Calculated properties

compound	case	functional	bond order (Wiberg) of the Ge–Si linkage to the departing fragment	IAO net charge q(Ge) of the central atom [e]	leaving Si atom charge (IAO) [e]
the second transition state in the aqueous cleavage of the Ge-Si bond of GeH2(SiH3)-SiH3 (a cluster model of SiGe) by HF with H3O⁺	3 further explicit waters, etchant at 1 mol/L, its parts already together, direct path with no adduct; at this point: H transfer	ωB97M-V/SMD//B3LYP-D4	0.04	0.69	-0.30